DFT results

At the r2SCAN+rVV10 level, Mn5 Ta1 (P-62m) shows a ΔE_f of 0.07 eV/atom. According to SevenNet-0 (machine-learned potential), C2 Se2 Sn1 Ti3 (P3m1) (P = 2 GPa) has a cell volume per atom of 15.1 Å³/atom. According to AM05, Cu1 V3 Zr2 (R-3m) has a density of states within about 0.2 eV of the Fermi energy of 1.260 states/eV per atom. According to HSE, Ba2 P2 Tl1 (Cmc21) (remark: doubtful: it includes the strain energy of another functional's geometry) has a ΔE_f of -0.81 eV/atom. At the HSE level, Na3 Sb1 Te4 (C2/m) (using the Ag3SbTe4 cell parameters) shows a computed E_gap of 0.00 eV. At the MS-B86bl level, sodium hexafluorozirconate (P-31m) shows a computed E_gap of 7.34 eV. At the PET-OMat-S (machine-learned potential) level, Hf4 Mo3 (C2/m) shows an incompressibility of 139 GPa. According to HSE, CaIrO3-type gallium oxide (Cmcm) has a computed E_gap of 3.27 eV. In the lab, Ga2O3 (β, C2/m) shows a band gap of 4.85 eV (approximate). At the HSE03 level, CuCo5 (Cmmm) shows a computed E_gap of 0.00 eV. According to GGA-PBEsol, C8 Hf1 Si3 W4 (P3m1) ((0001)-plane biaxial strain: +3%) has a density of states within about 0.4 eV of the Fermi energy of 0.480 states/eV per atom, an E(ε) − E(0) of 24.53 meV atom⁻¹ and an average in-plane stress (σ_xx + σ_yy)/2 (tensile > 0) of 10.06 GPa. According to HSEsol, Ir5 Ni1 (Cmmm) (using the Co5Ni cell parameters) has a density of states within about 0.2 eV of the Fermi energy of 0.668 states/eV per atom. According to PET-OMat-S (machine-learned potential), Li1 Mg1 Pd1 Sn1 (P-42m) has a Hill-averaged shear modulus G_H of 29.93 GPa, a Hill-averaged Young's modulus of 78.18 GPa, a highest phonon frequency at q = 0 for the cell used in the calculation of 376.7 cm^-1, an energy relative to the F-43m ordering of 46.11 meV atom⁻¹ and a polycrystalline Poisson's ratio ν (Hill average) of 0.306. At the GGA-PBEsol level, mercury sulfide (R3m) shows an incompressibility of 60 GPa. Experimentally, HgS (phase not stated) has a bulk modulus of 68.6 GPa. According to rVV10, C10H6S2 (P-1) (P = 4 GPa) has a lowest q = 0 optical phonon frequency ν_opt (minus sign if imaginary) of 55.90 cm^-1. According to GGA-PBEsol, Mg4 O7 Zn3 (R-3m) ((0001)-plane biaxial strain: -1%) has a computed E_gap of 2.40 eV. At the GFN1-xTB (tight binding) level, Mo1 Nb1 Se6 W1 (Cm) shows a density of states within about 0.2 eV of the Fermi energy of 0.799 states/eV per atom. According to DFT-LDA, Ge1 Sb1 Zr6 (Pm-3) has a cell volume per atom of 20.2 Å³/atom. According to r²SCAN, Bi1 O6 Ru2 (P-31m) has a cell volume per atom of 12.6 Å³/atom. At the r²SCAN level, Mg3 N4 W1 (C2/m) ((001)-plane biaxial strain: +1%) shows a cell volume per atom of 12.2 Å³/atom. According to MACE-MPA-0 (machine-learned potential), TiZr6Bi (R-3) has a cell volume per atom of 22.4 Å³/atom. At the optB88-vdW level, In (I4/mmm) shows an incompressibility of 31 GPa. Experimentally, it has a bulk modulus of 42 GPa. According to GGA-PBEsol, Cd2 Mg1 O5 Sn2 (Cm) (using the MgCd2Zn2O5 cell parameters) has a mean nearest-neighbour (NN) spacing of 2.019 Å and an average distance from the Sn site to its 4 nearest neighbors of 2.228 Å. At the r²SCAN level, As3 Ga2 In3 P2 (Cm) shows a ΔE_f of -0.40 eV/atom. According to r²SCAN, Ga1 In1 Nb2 Pd4 (Pmmm) (sheared by +6.75% between the [001] and [100] axes) has a mean nearest-neighbour (NN) spacing of 2.683 Å, a smallest first-neighbour distance of niobium of 2.766 Å and a longest Nb bond length in the first coordination shell of 2.926 Å. According to GGA-PBEsol, Co1 Cu1 Ti2 (I4/mmm) has a cell volume per atom of 13.3 Å³/atom. According to OFR2, Ti2VPtN (P4/mmm) has a cell volume per atom of 12.9 Å³/atom. At the HSE level, ScMnCl5 (C2/c) (spins parallel) shows a computed E_gap of 4.37 eV. At the r²SCAN level, B19 TiPt (biaxially strained by +2% in the (100) plane, cell otherwise fixed) shows a density of states within about 0.2 eV of the Fermi energy of 0.928 states/eV per atom, a Fermi-surface average of v_F of 3.240 10⁵ m/s, an E(ε) − E(0) of 16.39 meV atom⁻¹ and an average in-plane stress (σ_xx + σ_yy)/2 (tensile > 0) of 8.305 GPa. At the GGA-PBEsol level, Pb5 Se3 Te3 Zn1 (P3m1) shows a cell volume per atom of 29.0 Å³/atom. At the CHGNet 0.3.0 (machine-learned potential) level, NiPtAu2Ag4 (Pm) shows a cell volume per atom of 16.8 Å³/atom. According to GGA-PBEsol, cubic zirconia (Fm-3m) has a Hill-averaged shear modulus G_H of 110.3 GPa, a Hill-averaged Young's modulus of 289.1 GPa, a single-crystal elastic constant C11 of 548.8 GPa, a single-crystal elastic constant C12 of 107.2 GPa and a single-crystal elastic constant C44 of 66.56 GPa. Experimentally, it has a Young's modulus of 210 GPa (cubic), a C11 of 410 GPa (cubic, single crystal, Y2O3-stabilised, 4-20 wt% Y2O3), a C12 of 110 GPa (cubic, single crystal, Y2O3-stabilised, 4-20 wt% Y2O3) and a C44 of 60 GPa (cubic, single crystal). Experimentally, ZrO2 (phase not stated) has a shear modulus of 95 GPa (ceramic, 298 K, dense, CaO-stabilised). According to SevenNet-l3i5 (machine-learned potential), Na4 O5 W1 (I4) has a cell volume per atom of 13.4 Å³/atom.